We ran ωB97M-V/SMD//B3LYP-D4 on the breaking of the Si-O bond in a cluster model of SiO2, Si(OH)3-OSiH3, on reaction with H3PO4 in the aqueous phase (no additional explicit H2O molecules, 1 mol/L etchant, associative route) (remark: this method missed its lab check) and found that its Gibbs free energy of the reactant complex relative to the separated reactants at 25 °C is 14.6 kJ/mol, its Gibbs free energy of the first transition state (Si-O bond formation and H transfer) relative to the separated reactants at 25 °C is 78.6 kJ/mol, its Gibbs energy of the addition intermediate at 25 °C measured from the isolated reactants is 57.2 kJ/mol and its Gibbs free energy of the product complex relative to the separated reactants at 25 °C is 26.3 kJ/mol.
When the aqueous cleavage of the Sc-O bond of ScCl2(H2O)-OSc(OH)2(H2O) (a cluster model of Sc2O3) by HF (3 further explicit waters, etchant at 1 mol/L, a path on which the metal first binds the new group) is calculated with r2SCAN-D4/SMD//B3LYP-D4 (remark: this method missed its lab check; includes the metal's uptake of water; the metal may hold too few waters; forms with a further bridge, which can be much lower, were left out), the Gibbs free energy of the reactant complex relative to the separated reactants at 25 °C is -95.2 kJ/mol, the relative Gibbs energy of TS1 (Sc-F formation, 25 °C, separated reactants taken as zero) is -73.0 kJ/mol, the intermediate free energy referenced to the free reactants (bond not yet broken, entering group other than water bonded to the metal, 25 °C) is -141.6 kJ/mol, the G(TS2) − G(separated reactants) for the Sc–O bond-breaking step at 25 °C is -93.3 kJ/mol and the Gibbs free energy of the product complex relative to the separated reactants at 25 °C is -108.3 kJ/mol.
When the breaking of the Si-O bond in a cluster model of SiO2, Si(OH)2F-OSi(OH)3, on reaction with H3PO4 in the aqueous phase (no additional explicit H2O molecules, 1 mol/L etchant, associative route) is calculated with ωB97M-V/C-PCM//B3LYP-D4 (remark: this method missed its lab check), the Gibbs free energy of the reactant complex relative to the separated reactants at 25 °C is -4.2 kJ/mol, the relative Gibbs energy of TS1 (Si-O formation, 25 °C, separated reactants taken as zero) is 21.9 kJ/mol, the relative Gibbs energy of intermediate 1 (adduct, 25 °C, separated reactants = 0) is 15.1 kJ/mol, the TS2 free energy referenced to the free reactants (H-transfer step, T = 25 °C) is 55.9 kJ/mol, the relative free energy at 25 °C of the adduct formed as the second intermediate, with the sum of the isolated reactants set to zero is 49.4 kJ/mol and the ΔG(TS3, Si–O cleavage) vs. separated reactants at 25 °C is 51.2 kJ/mol.